DFT results

MgMnP4O12 (C2/c) / r2SCAN+U / total magnetic moment per atom: 0.00 Bohr magnetons per atom